DFT results

Task: estimate the HSE06 result for CuAu-ordered AlGaAs₂ [P4̄m2].
Answer: computed electronic band gap 1.88 eV

Q: What does HSE06 give for Ta₄Sr₂Pb₅BaO₁₈ [P6̄]?
A: The computed electronic band gap is 3.59 eV.

Q: What does LDA give for CaCrF6 [R-3m] (remark: doubtful: it includes the strain energy of another functional's geometry)?
A: The ΔH_f is -3.17 eV per atom.

Task: estimate the HISS result for TiCo3Ga4 [P4/mmm].
Answer: computed electronic band gap 0.00 eV

Q: What does r2SCAN give for B₂AsSb [R3m] (-1.5% axial strain in the [11̄00] direction)?
A: The mean lateral strain ε_lat is 0.218 %.

Task: estimate the HSE06 result for IrSr₂H₅ [I4mm] (+2.4% axial strain in the [001] direction).
Answer: lattice parameter along the a axis 5.304 angstrom, c 8.026 angstrom, density ρ 5.480 g/cc, average nearest-neighbor distance 1.934 angstrom, distance from iridium to the closest atom in its first coordination shell 1.680 angstrom and d_max from Ir to its first coordination shell 1.757 angstrom
Experimentally, unstrained IrSr2H5 (fluorite-type metal lattice, Fm-3m) has a density of 5.46 g/cm³.

Q: What does HSE06 give for TiSi₂C₃ [P3m1]?
A: The computed minimum direct energy gap is 2.074 eV, the hole effective mass (harmonic mean over directions) is 0.680 m₀, the polycrystalline shear modulus in the Voigt-Reuss-Hill approximation is 93.08 GPa, the VRH Young's modulus is 243.1 GPa, the elastic constant C11 is 415.0 GPa and the elastic constant C12 is 113.7 GPa.

Q: What does PBEsol give for K₄H₄Te₃S [P1]?
A: The ΔH_f is -0.55 eV per atom.

Task: estimate the PET-OMat-S (machine-learned potential) result for Hg₄Ce₃Sr [Im3̄m].
Answer: polycrystalline shear wave velocity 1.330 km s⁻¹ and θ_D from the mean sound velocity 143.7 K

Task: estimate the HSE06 result for Nb₅TaZr₂O₁₂ [P1].
Answer: computed electronic band gap 1.90 eV

Task: estimate the r2SCAN result for Mg2ZnCdSe4 [Cm].
Answer: mean separation ⟨d⟩ between cadmium and its 4 closest neighbors 2.637 angstrom and mean separation ⟨d⟩ between zinc and its 4 closest neighbors 2.487 angstrom

Task: estimate the PBEsol result for IrAuO₂ [P6₃/mmc].
Answer: effective mass of electrons 0.62 m₀

Task: estimate the LDA result for SnHf₂S₄Te₂ [Cm].
Answer: mean density of states in a window of roughly ±0.4 eV centred on E_F 0.242 states/eV per atom

Q: What does vdW-DF3-opt2 give for Zn₂KRbAs₂ [P3̄m1]?
A: The ΔH_f is -0.47 eV per atom.

Q: What does PBEsol give for Sn₃Ge₂C [I4̄m2]?
A: The lowest zone-center optical phonon frequency (negative if imaginary) is 43.81 1/cm.

Task: estimate the PBEsol result for ZnHgCd₃STe₄ [Cm].
Answer: ΔH_f -0.36 eV per atom